DFT results

hydroxylated α-cristobalite SiO2(101) (single silanols, 4.9 OH/nm²), band of the Si-O stretch of OH bonded to Hf and Si (one mode per cell) at the reacting site before the step O-HfCl3* + H2O2 → O-HfCl2(OOH)* + HCl (earlier: HfCl4 binds at O-H and loses Cl as HCl), A_cell = 1.6 nm² | r²SCAN+rVV10 (remark: not checked against measurements; less sure, as it couples to atoms that were held) | absolute IR intensity A per cell (E-field perpendicular to the surface) 32 km/mol